* YCuSi in P63/mmc, (11-20) slab, 10.2 Å film: LDA electron work function 4.17 eV
* Mg4Pt2Ga3 in C2/m: EV93 calculated energy gap 0.00 eV
* LiCu3TiTe4 in P-43m, neutral Li-on-Ti antisite defect, 36-atom cell, from the pure elements: r2SCAN+SOC (remark: doubtful: it includes the strain energy of another functional's geometry) ΔEf 1.98 eV
* TaMo3 in P4/mmm, vanadium atom occupying a Mo lattice site (site 1 of 4), 1 in 24: PET-OMat-S (machine-learned potential) substitution energy 0.33 eV
* SrPt2Zn4 in P42/mnm: HSE06 calculated energy gap 0.00 eV
* Na2ThP2 in P-3m1: r2SCAN+D4+SOC calculated energy gap 1.71 eV
* gamma-nickel, substitutional Mg dopant, 1 in 27: LDA (remark: doubtful: it includes the strain energy of another functional's geometry) substitution energy -0.15 eV
* ScZr2Co in Pnma, (110) surface, 7.6 Å film: vdW-DF3-opt2 mean density of states in a window of roughly ±0.2 eV centred on EF 1.328 states/eV per atom
* CdS (cadmium monosulfide) in Cm, P atom occupying a S lattice site (site 4 of 6), 1 in 24: HSE06 calculated electronic gap between occupied and empty levels 0.000 eV
* Ca2CoCu2O5 in Cmmm: PBEsol (remark: doubtful: the cell and its end members may not have kept one structure) mixing energy relative to Ca2Cu3O5 and Ca2Co3O5 in the Cmmm structure 11.78 meV atom⁻¹
* Ag4Zn in C2/m, (110) surface, 10.2 Å film: MACE-MPA-0 (machine-learned potential) E_surf 0.89 J/m2
* Fe2Pd3Ni7 in Cmmm: OFR2 (remark: doubtful: it includes the strain energy of another functional's geometry) mixing energy relative to Fe5Ni7 and Pd5Ni7 in the Cmmm structure -37.60 meV atom⁻¹
* La2GaN3 in C2/c: HSE06 lattice parameter a 5.707 Å, lattice parameter b 10.91 Å, cell parameter along the c axis 11.95 Å, mass density 6.973 g/cm³, average nearest-neighbor distance 2.120 Å, lattice parameter β (conventional cell) 93.52 degrees [measured: La2GaN3 (phase not stated): density = 6.97 g/cm³ (167 K, calculated from X-ray cell)]
* Zr8OsRu in P-1: PET-OMAD-S (machine-learned potential) shear modulus (VRH average) 42.46 GPa, polycrystalline Young's modulus (Hill) 112.1 GPa, highest Γ-point phonon frequency of the simulation cell 209.8 1/cm, mixing energy relative to Zr4Ru and Zr4Os in the I4/m structure -0.652 meV atom⁻¹, polycrystalline Poisson's ratio ν (Hill average) 0.320, polycrystalline longitudinal sound velocity 4.348 km/s
* TaNi5 in F-43m, neutral Ni-on-Ta antisite defect, 24-atom cell, Ni-rich: TM (remark: doubtful: it includes the strain energy of another functional's geometry) ΔEf 1.99 eV
* HfAs in Cmcm, (110) surface, 10.0 Å film: PET-MAD-S 1.6 (machine-learned potential) E_surf 1.66 J/m2